First-principles data

| Formula | Symmetry | Functional | Result |
|---|---|---|---|
| Pd6AlBi | P4/mmm | r2SCAN | Bi NQCC (absolute value) 93.6 MHz; highest-frequency Bi NQR line 15.6 MHz |
| NiGaCrO4 | P4122, tetragonal | r²SCAN+U | ⟨V_Bader⟩(Ni) 8.3 Å³; ⟨V_Bader⟩(Ga) 8.8 Å³; ⟨V_Bader⟩(Cr) 7.5 Å³; ⟨V_Bader⟩(O) 11.5 Å³ |